Calculated properties

| Compound | Space group | Case | Method | Calculated band gap [eV] |
|---|---|---|---|---|
| SrPbZn2O2S2 | P3m1, No. 156 | isolated sheet, 1 monolayer | r2SCAN+rVV10 | 1.4 |